Q: What does r²SCAN give for layered perovskite Nb2Sr2O7 in Cmc21, orthorhombic?
A: The high-frequency dielectric constant ε_∞ is 4.36, the phonon contribution to the static permittivity is 44.6, the refractive index (RI) is 2.09, the linear birefringence is 0.129, the below-gap reflectance is 0.124 and the clamped-ion polarisability is 19.3 Å³ per formula unit.
Experimentally, Nb2Sr2O7 (Cmc21) has a refractive index of 2.06 (at 589 nm, least principal value).

Q: What does r2SCAN with spin–orbit coupling give for conduction electrons in GaZn2CuTe4 in I-42m, tetragonal (remark: The undoped crystal's own electrons and holes change the coefficient by 10 μV/K or more up to 10¹⁸ per cm³ at 900 K, and the second set's often at heavier doping and lower temperature too. Those values hang on the gap, and on giving electrons and holes the same relaxation time. r2SCAN usually makes a gap too narrow. HSE06 gives these bands a gap of 1.54 eV)?
A: The Seebeck coefficient S at T = 300 K and doping concentration 1e+18 cm⁻³ is -393 μV K⁻¹, the Seebeck coefficient S at T = 300 K and doping concentration 1e+19 cm⁻³ is -206 μV K⁻¹, the Seebeck coefficient S at T = 300 K and doping concentration 1e+20 cm⁻³ is -74 μV K⁻¹ and the Seebeck coefficient S at T = 300 K and doping concentration 1e+21 cm⁻³ is -35 μV K⁻¹.

Q: What does r²SCAN give for BaAl2O7B2 in R32, rhombohedral (remark: without LO-TO splitting)?
A: The maximum zone-center phonon frequency (no LO-TO splitting) is 1294 cm⁻¹.

Task: estimate the r2SCAN+rVV10 result for sulphotsumoite (Bi3Te2S).
Answer: per-axis rms displacement of Bi atoms from equilibrium at 0 K 0.039 Å, per-axis rms displacement of Te atoms from equilibrium at 0 K 0.040 Å and per-axis rms displacement of S atoms from equilibrium at 0 K 0.058 Å